Simulation summary

With mBJ, we obtain for AgAlGeS4 [P1, No. 1] (remark: doubtful) a directionally averaged hole effective mass (harmonic mean) of 2.135 m₀.
With vdW-DF2, we obtain for C4H4N8O2 [P2_1/c, No. 14] ([001] axis strained uniaxially by -1.2%) a theoretical minimum direct band gap of 2.318 eV.
Calculations on Pd2CoNiSb8 [P-1, No. 2] ((001) in-plane biaxial strain of +1.5%, no out-of-plane cell relaxation) with BEEF-vdW yield a DOS near E_F (about ±0.4 eV) of 0.493 states/eV per atom.
With r2SCAN, we obtain for spinel ZnGa2O4 [Fd-3m, No. 227] ((001) biaxial strain, ε = +1%) a theoretical minimum direct band gap of 3.264 eV.
Calculations on WC-type RuB with PBEsol yield a DOS near E_F (about ±0.2 eV) of 0.269 states/eV per atom and a ⟨v_F⟩ of 6.718 10⁵ m/s.
Calculations on Ag2UF8 [I4/mmm] with HSE06 yield a calculated density of 5.274 g/cm^3, a mean NN distance of 2.196 angstrom, a unit-cell edge length a of 5.944 angstrom, a lattice constant c of 10.80 angstrom and an average distance from the Ag site to its 8 nearest neighbors of 2.594 angstrom.
Calculations on CuOF [C2/m] with PBEsol yield an average volume per atom of 12.0 A^3/atom.
With PET-OMat-S (machine-learned potential), we obtain for Cs2CaPb2Te4 [C2/m, No. 12] an average volume per atom of 43.1 A^3/atom.
With SevenNet-0 (machine-learned potential), we obtain for Fe2PdNi5 [Pmmm, No. 47] a frequency of the lowest Γ-point optical mode (negative values denote imaginary frequencies) of 98.61 cm^-1.
With HSE06, we obtain for Ba8Cu3Au3Zn2 [P1, No. 1] a DOS near E_F (about ±0.4 eV) of 0.630 states/eV per atom.
With PBEsol, we obtain for BiMoN3 [Ama2, No. 40] an average volume per atom of 15.3 A^3/atom.
With r2SCAN+D3(BJ), we obtain for LuSbO4 [P2_1/c, No. 14] an average volume per atom of 12.0 A^3/atom.
With PBEsol, we obtain for FeCo2In [P4/mmm, No. 123] a net magnetic moment μ of 1.27 μB/atom.
Calculations on ZnPbH6 [R-3m, No. 166] (lattice fixed to that of NiPbH6) with r2SCAN yield a mean NN distance of 1.223 angstrom and an average distance from the Zn site to its 6 nearest neighbors of 1.976 angstrom.
With r2SCAN, we obtain for CaCu [P6_3/mmc, No. 194] (lattice fixed to that of SrCu) a second-order elastic constant C33 of 8.72 GPa, a second-order elastic constant C44 of 3.66 GPa, a VRH Poisson's ratio of 0.177, a polycrystalline longitudinal sound velocity of 2.768 km/s, a polycrystalline transverse sound velocity of 1.734 km/s and a θ_D^el of 180.7 K.
With r2SCAN, we obtain for MnFePtPd [Imm2, No. 44] a formation energy per atom of -0.32 eV/atom.